DFT results

DFT (PBE) gives LiRhB2 in P-6m2 (remark: doubtful: the average over energy may be far from the value at the Fermi level itself, and can even change the other way) a D(E) averaged from about 0.4 eV below to about 0.4 eV above EF of 0.381 states/eV per atom.
HSE03 predicts that S substituting for N (site 3 of 6) in ScAlN2 in P3m1 (1 in 18) has a computed maximum gap around the Fermi energy of 3.223 eV, a computed highest occupied to lowest unoccupied eigenvalue gap of 0.000 eV, a total spin magnetic moment of the cell of 1 μB and a maximum spin magnetic moment on a single atom of 0.182 μB.
DFT (r2SCAN) gives CsCl-type rhodium aluminide a D(E) averaged from about 0.4 eV below to about 0.4 eV above EF of 0.300 states/eV per atom, an isotropic shear modulus μ (Hill approximation) of 110.8 GPa, a Hill-averaged Young's modulus of 283.5 GPa, an elastic stiffness constant C11 of 347.0 GPa, an elastic stiffness constant C12 of 148.4 GPa and an elastic stiffness constant C44 of 119.2 GPa.
optB88-vdW predicts that the (010) facet of La2PtAu in Amm2 (5.9 Å film) has a D(E) averaged from about 0.2 eV below to about 0.2 eV above EF of 0.815 states/eV per atom.
DFT (PBEsol) predicts that the (11-20) facet of ScGaN2 in P3m1 (5.0 Å film) has a mean NN distance of 1.929 Å, a distance between the top and bottom atomic planes of the slab of 3.469 Å and a min. internuclear distance of 1.856 Å.
DFT (PBEsol) predicts that Cd4STe3 in Pm has a volume per atom of 32 A^3/atom.
DFT (PBE) gives molybdenum on the tantalum site (Mo_Ta) in TaNb3C4 in Pmm2 (1 in 4) a D(E) averaged from about 0.4 eV below to about 0.4 eV above EF of 0.234 states/eV per atom.
PBE0@PBE predicts that a nanosheet of CdI2-type hafnium(IV) sulfide (4 layers) has an ionization potential of 7.2 eV.
DFT (r2SCAN) gives the (11-20) surface of Al2O3 in R3m (6.0 Å film) an electron affinity of 2.1 eV. In the lab, Al2O3 (amorphous) shows an electron affinity of 3 eV.
DFT (PBEsol) predicts that the (10-10) facet of dhcp palladium (7.1 Å film) has a D(E) averaged from about 0.2 eV below to about 0.2 eV above EF of 2.361 states/eV per atom.
PET-OMat-S (machine-learned potential) gives the (110) facet of tetragonal AISe (4.3 Å film) an E_surf of 0.2 J/m².
DFT (r2SCAN) gives the (11-20) facet of wurtzite magnesium telluride (13.7 Å film) an electron affinity of 2.9 eV.
PET-OMat-S (machine-learned potential) predicts that the (10-10) facet of TiNbRu4Al2 in R-3m (5.0 Å film) has an E_surf of 2.6 J/m².
HSE03 predicts that a nanosheet of dithallium oxide in R-3m (4 layers) has a computed band-gap energy of 1.1 eV.
MACE-MPA-0 (machine-learned potential) predicts that SrZrAg2Ga2 in Imm2 has an isotropic shear modulus μ (Hill approximation) of 33.36 GPa and a Hill-averaged Young's modulus of 85.31 GPa.
DFT (r2SCAN) predicts that indium on the silicon site (In_Si) (site 2 of 4) in Zr3TiSi4 in Pm (1 in 16) has a D(E) averaged from about 0.4 eV below to about 0.4 eV above EF of 0.342 states/eV per atom.